Task: estimate the DFT (PBEsol) result for the wurtzite polymorph of Al0.75Sc0.25N with P substituting for 8.33 of every 100 anions (unstressed, disorder represented by a single Al36Sc12P4N44 quasirandom cell) (remark: the same calculation in r2SCAN+rVV10 missed its lab check).
Answer: thickness-mode electromechanical coupling coefficient kt² 15.4 %

Task: estimate the r2SCAN-D4//ωB97X-D3(BJ) result for the gas-phase ion-pair formation e⁻ + SnH2(NMe2) → SnH(NMe2)⁺ + H⁻ + e⁻ (remark: not checked against measurements).
Answer: E_th (thermochemical, 0 K) 8.52 eV

Q: What does r2SCAN + defect scattering theory give for Zn on Al's site in Al (Fm-3m)?
A: The residual resistivity per atomic percent in the dilute limit is 0.269 μΩ cm per at.%.

Q: What does optB88-vdW//r2SCAN+rVV10 give for the reaction O-H* + MoO2Cl2 → O-MoO2Cl* + HCl at a full inhibitor layer of ethanethiol (bound by EtSH + OH* → C2H5S* + H2O; 4.5 per nm²), less one molecule per cell, on a-Al2O3 (7.2 OH/nm²) (1.11 nm² of surface per supercell) (remark: not checked against measurements; one patch of a glass that a learned potential made; the slab has a lower form)?
A: The saddle-point energy relative to the isolated reactants is -0.57 eV, the ΔE‡ (from the adsorbed state) is 0.57 eV, the E(adsorbed products) − E(separated reactants) is -0.85 eV and the reaction energy including product desorption, relative to the separated reactants is -0.60 eV.

Q: What does PBEsol + Landauer transport give for a C11b MoSi2 bicrystal with Cl-for-Mo substitution at its (112)[1-10] symmetric tilt boundary (boundary loaded with 2.44 solute atoms per nm²) (remark: the same calculation in r2SCAN missed its lab check on pure metals' clean boundaries; may not be converged; sensitive to the cell, as the crystal has few channels)?
A: The added area-specific resistance vs. the undoped boundary is -1.3 fΩ m², the RA product is 12.4 fΩ m², the R̄ is 64.2 % and the ballistic Landauer conductance per unit area is 0.05170 ×10¹⁵ S/m².

Q: What does hybrid DFT (HSE06) give for an indium-on-molybdenum substitution in rhombohedral MoS2 (each chemical potential set to the energy per atom of the pure element) (remark: a hybrid suits this metal reservoir poorly; not checked against measurements)?
A: The formation energy for E_F in the middle of the band gap is 5.17 eV, the preferred defect charge q with the electron chemical potential at mid-gap is -1 e, the E_form at the VBM (q = 0) is 5.49 eV, the E_form at the VBM (q = -1) is 5.84 eV, the E_form at the VBM (q = -2) is 6.65 eV and the E_form at the VBM (q = -3) is 7.91 eV.

Q: What does rev-vdW-DF2//r2SCAN+rVV10 give for HfCl4 adsorbed on a full inhibitor layer of hexafluoroacetylacetone (enol) (bound by Hhfac → C5HO2F6* + ½ H2; 2.7 per nm²), less one molecule per cell, on Cu(111) (clean surface) (1.48 nm² of surface per supercell) (remark: not checked against measurements)?
A: The molecular adsorption energy (negative if bound) is -0.66 eV.

Q: What does rev-vdW-DF2 give for Mo(110) with adsorbed Mo(PF2) (remark: this method missed its lab check; some starts fell apart, so it may be short-lived)?
A: The formation energy (reference phases: Mo(s), HF(g), PH3(g), H2(g)) is -1.47 eV.

Task: estimate the r2SCAN on HSE06 geometries result for an arsenic-on-zirconium substitution in m-ZrO2 (charge 0, spin 1/2, about C1 symmetry, nucleus: Zr with 7 O at 2.04 to 2.27 Å, 3.68 Å from the atom with the most spin) (remark: this charge is never the stable one).
Answer: ⁹¹Zr quadrupole coupling constant C_Q 24.2 MHz and spin density integrated over the atom's Voronoi cell 0.008 electrons

Task: estimate the r2SCAN+rVV10 result for (Mg, Zr) co-doped layered hexagonal AlN with 4.17% Mg and 4.17% Zr on the cation sites, layers held flat (unstressed, disorder represented by a single Al44Mg2Zr2N48 quasirandom cell).
Answer: effective coordination number of N 4.6 and average bond length of N 1.958 Å

Q: What does hybrid DFT (HSE06) give for Au on Si's site in α-quartz SiO2 (P3221) (charge 0, spin 1/2, about C1 symmetry, nucleus: Au with 4 O at 1.88 to 1.92 Å, part of the defect, 1.88 Å from the atom with the most spin) (remark: transition-metal guests' couplings missed their lab check; the orbital term is left out, and may be large)?
A: The smallest-magnitude principal value of the ¹⁹⁷Au hyperfine tensor is -52.9 MHz, the middle-magnitude ¹⁹⁷Au hyperfine A-tensor eigenvalue is -67.1 MHz, the ¹⁹⁷Au principal hyperfine coupling constant of largest magnitude is -105 MHz and the core-polarization part of the isotropic ¹⁹⁷Au hyperfine coupling is -46.3 MHz.

Q: What does r2SCAN+rVV10 give for bromine-modified NiSi(010) (initially bare, 14.2 adsorbed Br/nm², Pnma indexing with b as the smallest lattice constant) (periodic surface cell, 1.13 nm² in area) (remark: a rebuilt layer, which a real surface needn't reach; from a provisional projection; the starting surface has a lower form)?
A: The back-bond strength as mean ICOHP before modification, Ni–Si bonds that stay intact at surface Ni bonding to 1 added Br is -2.10 eV and the mean ICOHP of the intact Ni–Si back bonds after modification, for surface Ni bonded to 1 added Br is -2.37 eV.